Computed values

formula & space group & method & result \\
\hline
Mg$_6$AuZn & I4/mmm & r²SCAN & mean Bader charge (Mg) 0.76 e; mean Bader charge (Au) -2.90 e; mean Bader charge (Zn) -1.67 e \\
CaPt3Ga4 & P4/mmm & r²SCAN & mean Bader charge (Ca) 1.47 e; mean Bader charge (Pt) -1.36 e; mean Bader charge (Ga) 0.65 e \\
La$_7$Ta$_3$W$_4$O$_{30}$ & P-1 & r²SCAN & mean Bader charge (La) 2.25 e; mean Bader charge (Ta) 2.96 e; mean Bader charge (W) 3.09 e; mean Bader charge (O) -1.23 e \\
Pd$_2$HfIn & Fm-3m & r²SCAN & mean Bader charge (Pd) -1.03 e; mean Bader charge (Hf) 1.75 e; mean Bader charge (In) 0.32 e \\